First-principles data

Cu$_3$In (#139)
functional: PET-MAD-S 1.6 (machine-learned potential)
lowest Γ-point phonon frequency excluding acoustic modes (imaginary reported as negative): 107.6 cm⁻¹

Ir$_2$NiAu$_2$ (#166), cell parameters taken from Ir$_2$Cu$_2$Ni
functional: r2SCAN
lowest Γ-point phonon frequency excluding acoustic modes (imaginary reported as negative): 71.46 cm⁻¹

RuCu$_2$Al (#216)
functional: HSE06
lowest Γ-point phonon frequency excluding acoustic modes (imaginary reported as negative): 174.5 cm⁻¹

HgTe (#216), biaxially strained by -2.4% in the (001) plane
functional: r2SCAN
lowest Γ-point phonon frequency excluding acoustic modes (imaginary reported as negative): 102.7 cm⁻¹
κ$_l$,avg (300 K): 0.996 W/mK
lattice thermal conductivity perpendicular to the c axis at room temperature: 0.968 W/mK
κ$_L$,c(300 K): 1.052 W/mK
orientation-averaged phonon thermal conductivity at room temperature for isotopically pure material: 0.998 W/mK
lab value: unstrained HgTe (F-43m): thermal conductivity 0.02 W/(cm K); unstrained HgTe (zincblende, F-43m): thermal conductivity 2.1 W/(m K) (polycrystal, 293 K, lattice part)

PtSBr$_2$ (#11)
functional: vdW-DF-C09
lowest Γ-point phonon frequency excluding acoustic modes (imaginary reported as negative): 57.67 cm⁻¹

Ba$_2$Pd$_3$ (#71), cell parameters taken from Sr$_2$Pd$_3$
functional: r2SCAN
lowest Γ-point phonon frequency excluding acoustic modes (imaginary reported as negative): 70.12 cm⁻¹

cubic diamond (C), [001]–[110] shear strain: +3.38%
functional: AIREBO (force field)
lowest Γ-point phonon frequency excluding acoustic modes (imaginary reported as negative): 1582 cm⁻¹

NiAu2CuSn2 (Immm), at 8 GPa
functional: PBEsol
lowest Γ-point phonon frequency excluding acoustic modes (imaginary reported as negative): 57.56 cm⁻¹

spinel CdIn2O4 (Fd-3m), +2.4% biaxial strain in the (111) plane
functional: r2SCAN
lowest Γ-point phonon frequency excluding acoustic modes (imaginary reported as negative): 85.06 cm⁻¹

Al4P3As (R3m)
functional: r2SCAN
lowest Γ-point phonon frequency excluding acoustic modes (imaginary reported as negative): 74.92 cm⁻¹
κ$_l$,avg (300 K): 58.52 W/mK
lattice thermal conductivity perpendicular to the c axis at room temperature: 70.52 W/mK
orientation-averaged phonon thermal conductivity at room temperature for isotopically pure material: 58.52 W/mK

RuPdNi2Si8 (P4/mmm)
functional: PET-OMat-S (machine-learned potential)
lowest Γ-point phonon frequency excluding acoustic modes (imaginary reported as negative): 111.3 cm⁻¹

As2S2Se (R-3m)
functional: rev-vdW-DF2
lowest Γ-point phonon frequency excluding acoustic modes (imaginary reported as negative): 21.52 cm⁻¹